First-principles data

(013) orthorhombic RuIr2 surface (Immm) by r²SCAN => γ_surf 2.6 J m-2
orthorhombic Pd2PtBi (Pmma) by r2SCAN+rVV10 => net magnetization 0.0 μB per atom
(001) monoclinic Pb2HfF8 surface (C2/m) by r²SCAN => γ_surf 0.2 J m-2
orthorhombic ScAsTe (Pnma) by rev-vdW-DF2 => mass per unit volume 6.17 g/cm³, E_compound − E_competing phases -18 meV atom⁻¹
trigonal ZnZrCl6 (P-31c) by the RPA on parting layers (on PBEsol's orbitals, with r2SCAN+rVV10's spacing and relaxation) => RPA exfoliation energy 10.2 meV/Å²
Li2Tl2SnTe4 (Fmm2) by the study of doping limits (r2SCAN+rVV10, against HSE06's band edges) => depth of the n-type pinning level below the bottom of the conduction band 0.66 eV
rhombohedral ordered Cd0.5Zn0.5Se (R3m) by r2SCAN+rVV10 => G-modulus 20 GPa, Young's modulus 54 GPa
orthorhombic In4Te3 (Pnnm) by a learned potential, harmonic, on a structure that the potential relaxed and DFT didn't => MLIP-predicted lowest ω_opt(Γ) (< 0 if imaginary) 25 cm-1, highest Γ-point phonon frequency without LO-TO splitting (machine-learning potential) 210 cm-1, lowest cell-doubling zone-boundary phonon frequency (MLIP, imaginary modes shown as negative) 17 cm-1, most negative phonon frequency (MLIP, 0 if no imaginary modes) 0 cm-1, maximum phonon frequency (machine-learning potential) 210 cm-1, average vibrational frequency calculated with a machine-learned force field 94 cm-1